| Compound | Space group | Functional | Center of gravity of the occupied Ni d-projected DOS [eV] |
|---|---|---|---|
| rhombohedral NiSiTe | R-3m | r2SCAN+rVV10 | -3.22 |
| Ni3ZnC | Pm-3m | r2SCAN | -2.14 |